fivefold site on the (01-12) surface of GaF3, ligand transfer F* + Al(CH3)3 → CH3* + AlF(CH3)2, which hands CH3 to a top Ga atom (originally bonded to 5 F), 2.01 nm² cell by HSE06-D3(BJ)//r2SCAN+rVV10 (remark: not checked against measurements; a ligand has nearly transferred in the adsorbed state) → energy of adsorption before the reaction step (negative if bound) -2.38 eV
Ca-doped polar orthorhombic HfO2 (Pca2₁) with Ca on 3.12% of cation sites and charge-compensating vacancies on 1.56% of O sites, (001) film at 0% biaxial strain, one quasi-random Hf31CaO63 cell, uniform polarization reversal through the tetragonal structure by PBEsol (remark: the same calculation in r2SCAN+rVV10 missed its lab check; real films switch at far lower fields) → intrinsic Ec from the steepest slope of the path (forward) 14.4 MV/cm, Ec,int from the path's maximum slope, backward direction 11.6 MV/cm
OH-terminated α-cristobalite SiO2(101) (4.9 single silanols/nm²), etch step (*CH2)(*O)2SiF + H(g) → (*O)2SiF• + *CH3 (H• breaking the Si-C back bond, from the C side; CH2 in place of one of the site's O neighbours), 1.63 nm² cell by transition-state theory on r2SCAN+rVV10 (remark: this method missed its lab check on barriers; semilocal DFT tends to lower or remove radicals' barriers) → log10 of the rate per vacant site in s⁻¹ for barrier crossing from the gas phase, 1 Torr and 25 °C -15.5, log10 of the rate per vacant site in s⁻¹ for barrier crossing from the gas phase, 1 Torr and 250 °C -6.7, log10 of the rate per vacant site in s⁻¹ for barrier crossing from the gas phase, 1 Torr and 600 °C -2.0
gaseous ReOF5⁺, doublet, cation of: pentafluorooxorhenium by ωB97X-D3(BJ) → lowest Hirshfeld spin population on a single F atom 0.00, maximum Hirshfeld atomic spin population for F 0.99